Calculated properties

[r²SCAN] CaBe2Zn9(310) (I41/amd, #141): surface energy σ = 1.2 J m⁻²
[r²SCAN] monoclinic La2SiO5(100): surface energy σ = 0.9 J m⁻²
[r²SCAN] BaLaNb2O3N3 (P1), (10-1) surface: surface energy σ = 1.4 J m⁻²
[r²SCAN] KBa3Ti2Nb2O12(102) (P-4m2, #115): surface energy σ = 1.0 J m⁻²